Calculated properties

Ca2Ag(100) slab in I4/mmm, tetragonal, slab thickness = 5.5 Å by HISS (remark: doubtful) => electronic density of states near the Fermi level (within about 0.2 eV) 0.696 states/eV per atom
Sc4InGaN2 in P-6m2, hexagonal by SevenNet-l3i5 (machine-learned potential) => isotropic shear modulus μ (Hill approximation) 50.10 GPa, polycrystalline Young's modulus (Hill) 129.9 GPa, c11 170.2 GPa, c12 82.95 GPa, c13 70.54 GPa, c33 167.6 GPa